* ZrTa2N3 (zirconium tantalum nitride) in C2/m: DFT (PBE) mean distance from the Ta site to its 6 nearest neighbours 2.220 Å